DFT results

HSE06 on r²SCAN+rVV10 geometries run on 5-layer stack of BN in Ab Ca Ab Bc Cb stacking, site letters run upward through the stack, cations lowercase and anions uppercase (remark: not checked against measurements) finished: average electrostatic potential at the atoms of layer 2 relative to those of layer 1 (layers numbered from the bottom) = -87.9 mV, average electrostatic potential at the atoms of layer 3 relative to those of layer 2 (layers numbered from the bottom) = 115.0 mV, average electrostatic potential at the atoms of layer 4 relative to those of layer 3 (layers numbered from the bottom) = 116.1 mV, average electrostatic potential at the atoms of layer 5 relative to those of layer 4 (layers numbered from the bottom) = -18.6 mV
r²SCAN+rVV10 run on Hf(NMe2)4 adsorbed on bare Ir(111), coverage 0.98 per nm², intact finished: total Bader charge summed over the adsorbate atoms, net of nuclear charge = 0.42 e, adsorbate-induced work function change = -1.66 eV
PBE0-D3(BJ)//ωB97X-D3(BJ) run on gas-phase dissociative electron attachment e⁻ + SrCp2 → SrCp + Cp⁻ (remark: not checked against measurements) finished: Eth (thermochemical, 0 K) = 1.98 eV
r²SCAN+rVV10 run on amorphous Al2O3 with 7.2 OH/nm², full inhibitor layer of 1,3-diisopropylimidazol-2-ylidene (bound by IiPr → IiPr*), 1.11 nm² supercell, coverage of 0.9 molecules/nm² (remark: one more molecule would fit; one patch of a glass that a learned potential made; the slab has a lower form) finished: van der Waals surface coverage = 0.46, diameter of the largest gap in the layer = 5.3 Å, mean height of the topmost atoms of the molecules above the surface = 4.1 Å
r²SCAN+rVV10 run on Si(111) whose top-layer Si atoms each carry one H, etch step I(g) → I (on the site's own Ge), with the surface's Ge-I parted (the first reaction of I• near the Ge-Si back bond of (*Si)GeI3), 1.15 nm² slab cell finished: ZPVE correction to the activation barrier from the adsorbed state = -0.01 eV
HSE06 ΔSCF on r²SCAN+rVV10 geometries run on β-Si3N4 (0001) with surface densities of 6.0 nm⁻² for NH2 and 6.0 nm⁻² for NH, surface N atom (bonded to H and Si, and to Si of the adsorbate; 0.1 Å below the adsorbate-free surface's top heavy atom) beside the adsorbed product of the step N-H* + N-SiHCl2* → (N)2SiHCl* + HCl (earlier: SiHCl3 binds at N-H and loses Cl as HCl), at a coverage of 0.67/nm² (remark: its lab check passed, but had no case like this; the product may have lower forms) finished: binding energy Eb of the nitrogen 1s level with respect to the vacuum level of the surface without adsorbates (calibrated to one measured line) = 401.30 eV, N 1s BE shift from the substrate signal = 0.86 eV
LAK on r²SCAN geometries run on amorphous indium gallium zinc oxide with an atomic ratio of In:Ga:Zn = 1:1:4, O atom (bonded to 4 Zn; 3.51 Å from the defect) at interstitial H (charge -1; as H on metal; nearest metals Zn at 1.7 Å, Zn at 1.7 Å, In at 2.8 Å, Ga at 3.0 Å and Zn at 3.4 Å) (remark: such values missed their lab check; a learned potential made the glass; usually not the lowest form at this charge; the sign means little, as η is near 1) finished: ¹⁷O quadrupole coupling C_Q (eQV_zz/h) = 1.11 MHz
r2SCAN run on β-Ga2O3, V_O defect, at the O site with 3 Ga neighbors (average distance 1.91 Å), spin moment 0 μB in the +2 charge state and 1 μB in the +1 charge state, with the +2 charge state in a metastable structure (remark: one charge is never the lowest (negative U); one vibration describes it poorly; from an extrapolated curve; such barriers missed their lab check, and real ones can be far lower) finished: classical barrier to electron trapping by the defect in charge state +2, from configuration-coordinate curves = 0.25 eV, Eb (Marcus), electron capture, q = +2 = 0.14 eV
HSE06-D3(BJ)//r²SCAN+rVV10 run on 4H-SiC(0001), with one F on each top Si atom, etch step (*C)3SiF + H(g) → (*C)2SiHF + *C• (H• breaking the Si-C back bond, from the Si side), 0.98 nm² cell (remark: this method missed its lab check on barriers; a higher saddle may lie on the way; a lower path may exist; on the hexagonally stacked one of this polytype's two terraces; semilocal DFT tends to lower or remove radicals' barriers) finished: E_act (adsorbed reactants → TS) = 1.14 eV, barrier height relative to the separated reactants = 1.11 eV, Ea,rev = 0.13 eV, overall Ea (max. rise from any state to a later state) = 1.14 eV
LAK on r²SCAN geometries run on scandium-doped β-Ga2O3 (C2/m) at a doping level of 6.3×10²⁰ cm⁻³ (1.67% of the gallium sites), ordered array of neutral impurities, 6 nearest-neighbor O, pure host's r2SCAN lattice, spin-orbit coupling neglected (remark: the same calculation in HSE06 missed its lab check) finished: calculated change in Eg with doping (host-like valence edge to host-like conduction edge) = 0.065 eV
HSE06 on r²SCAN+rVV10 geometries run on slab model of the monoclinic Hf0.5Zr0.5O2 (100) surface (P21/c, free-standing, 8 cation layers), alternating Hf and Zr planes, bare surfaces (remark: this method missed its lab check; the k-mesh can miss a band edge) finished: mean bulk-based ionization potential (IP) of the top and bottom surfaces = 8.56 eV
binary-encounter-Bethe (BEB) theory on Hartree-Fock orbitals with an ωB97M-V threshold run on gaseous Ru(allyl)(cod), name: (allyl)(1,5-cyclooctadiene)ruthenium (remark: not checked against measurements; Hartree-Fock's electronic state may differ from DFT's) finished: Maxwellian electron-impact ionization rate coefficient at Te = 2 eV = 1.5e-15 m³/s, Maxwellian electron-impact ionization rate coefficient at Te = 3 eV = 9.1e-15 m³/s, Maxwellian electron-impact ionization rate coefficient at Te = 5 eV = 5e-14 m³/s, Maxwellian electron-impact ionization rate coefficient at Te = 10 eV = 2.4e-13 m³/s
r2SCAN run on amorphous indium gallium zinc oxide with an atomic ratio of In:Ga:Zn = 10:1:1, In atom (bonded to 5 O; 3.08 Å from the defect) at an O vacancy (charge +2; the missing O was bonded to 3 In; nearest metals In at 1.7 Å, In at 2.3 Å, In at 2.4 Å, In at 3.1 Å and In at 3.3 Å) (remark: such values missed their lab check, which had only other elements; a learned potential made the glass; includes a lasting rearrangement of the glass) finished: ¹¹⁵In quadrupole coupling C_Q (eQV_zz/h) = 279 MHz, EFG asymmetry parameter η = 0.32
CCSD(T)//ωB97X-D3(BJ) run on gas-phase dissociative electron attachment e⁻ + HNEt2 → NEt2⁻ + H, parent molecule: diethylamine (remark: not checked against measurements) finished: Eth (thermochemical, 0 K) = 3.24 eV
DD-PBE0 on HSE06 geometries run on wurtzite GaN (P63mc), interstitial Fe, charge +2, spin 2, about Cs symmetry, nucleus: Fe with 3 N at 1.93 to 2.08 Å and 6 Ga at 2.31 to 2.60 Å, part of the defect and with the most spin (remark: transition-metal guests' couplings missed their lab check; the orbital term is left out, and may be large) finished: isotropic hyperfine constant a of iron-57 = -14.7 MHz, anisotropic ⁵⁷Fe hyperfine coupling constant b (A∥ = a + 2b) = 5.02 MHz
a collision-limit estimate on r²SCAN-D4//PBE0-D3(BJ) run on gas-phase reaction MoO2(Me-amd)2 → MoO(Me-amd)2 + O, Me-amd: N,N'-dimethylacetamidinato (remark: not checked against measurements) finished: log₁₀ of the upper-bound high-pressure-limit rate coefficient in s⁻¹ at 200 °C = -42.5, log₁₀ of the upper-bound high-pressure-limit rate coefficient in s⁻¹ at 300 °C = -32.2, log₁₀ of the upper-bound high-pressure-limit rate coefficient in s⁻¹ at 400 °C = -24.9
r²SCAN + transition-state theory run on V_O in a-In-Ga-Zn-O (In:Ga:Zn = 2:3:1), number of atoms: 174, sample index: 8 (remark: a learned potential made the glass; not checked against measurements; corrected for the glass's own relaxation) finished: log10 D_eff [cm²/s] (T = 100 °C, EF = CBM, trapping at q = 0) = -17.7, log10 D_eff [cm²/s] (T = 200 °C, EF = CBM, trapping at q = 0) = -14.4, log10 D_eff [cm²/s] (T = 300 °C, EF = CBM, trapping at q = 0) = -12.3, log10 D_eff [cm²/s] (T = 400 °C, EF = CBM, trapping at q = 0) = -10.8
LDA run on (Al,Gd):ZrO2, tetragonal P42/nmc, 3.12% Al plus 3.12% Gd cation-site substitution with compensating vacancies on 1.56% of O sites, zero external stress, random alloy modelled by one Zr30AlGdO63 SQS (remark: not checked against measurements; 4f levels left out) finished: calculated bandgap (counting any defect levels) = 3.92 eV
HISS run on amorphous In2O3 with one O atom replaced by Cl, average over sites, Fermi energy at the conduction band bottom, with respect to ½Cl2 and ½O2 (remark: a learned potential made the glass; not checked against measurements; some sites trap no further electrons) finished: energy of formation for charge state +1 = 1.66 eV
harmonic transition-state theory on optB88-vdW//rev-vdW-DF2 run on SiH(a) → H(a) + Si(a) on the Ru(0001) surface predosed with oxygen to a coverage of 11.8 atoms/nm², slab cell with a surface area of 1.02 nm² (remark: the same calculation in rev-vdW-DF2 missed its lab check on clean surfaces' barriers; the barrier may be too high, as the path starts above the reactants' lowest state) finished: log10 kf(200 °C) in s⁻¹ = 7.1, log10 kf(300 °C) in s⁻¹ = 8.3, log10 kf(400 °C) in s⁻¹ = 9.0, common logarithm of the rate constant of the back reaction in s⁻¹ per site, at 300 °C and unit coverages = 11.6
r2SCAN run on V_O in a-In-Ga-Zn-O (In:Ga:Zn = 3:1:1), mean over O[1In+3Zn] environments (remark: a learned potential made the glass; not checked against measurements) finished: energy relative to the average O site, charge +2 = -0.08 eV
HSE06 run on interstitial oxygen in amorphous InGaZnO4 quenched at 3 K/ps, site hosting a peroxide anion at net defect charge 0, cation–O distances 2.02 Å (Ga) and 2.22 Å (In) for one atom, 2.16 and 2.24 Å (both In) for the other, electron chemical potential at the CBM, ½O2 reference state (remark: a learned potential made the glass; not checked against measurements, and a related check on crystals missed; a single hole may be bound too weakly; one site in one model) finished: energy of formation for charge state -1 = 0.52 eV
r2SCAN run on SiO2 on Si0.75Ge0.25(110) with the in-plane lattice parameter of the Si0.75Ge0.25 fixed to that of Si, Si dangling bond (backed by three Si, a centre of the Pb family) with added F near the interface, 1.0 angstroms inside the Si0.75Ge0.25 from interface 1 (remark: one site in one model; the site was built around H, so may be tight; a lower structure may be missing; not checked against measurements) finished: binding energy (positive if bound) relative to interstitial F 9.5 Å into the Si0.75Ge0.25 (Fermi level at the VBM of Si0.75Ge0.25) = 2.84 eV, binding energy (positive if bound) relative to interstitial F 9.5 Å into the Si0.75Ge0.25 (Fermi level at mid-gap of Si0.75Ge0.25) = 3.11 eV, binding energy (positive if bound) relative to interstitial F 9.5 Å into the Si0.75Ge0.25 (Fermi level at the CBM of Si0.75Ge0.25) = 2.77 eV
rev-vdW-DF2 run on B in place of one Si atom 4.5 Å below the Si-terminated hexagonal MoSi2(10-11) surface finished: height h of B above the top atoms of the bare surface = -4.53 Å, B offset from the lattice site = 0.04 Å, B–Si nearest-neighbour distance = 2.42 Å, B–Mo nearest-neighbour distance = 2.54 Å, Bader net atomic charge Q(B) = -0.54 e, largest atomic displacement in the host lattice = 0.18 Å